Simulation summary

HSE06 hybrid DFT gives Sc on Hf's site next to W on Hf's site in HfZrO4 in Pc (an ordered alloy, in its lowest form at each charge) (remark: the supercell may bias an open shell's anisotropy; its two charges lie on unlike sites or axes; not checked against measurements) a (+1/0) charge transition level above the VBM at -1.5% hydrostatic volume change of 3.264 eV, a (+1/0) charge transition level above the VBM at +1.5% hydrostatic volume change of 3.279 eV, an ε(+1/0) − E_VBM at -2% biaxial (001) strain of 3.246 eV, an ε(+1/0) − E_VBM under [100] uniaxial stress at -1% strain of 3.224 eV and an ε(+1/0) − E_VBM under [100] uniaxial stress at +1% strain of 3.309 eV.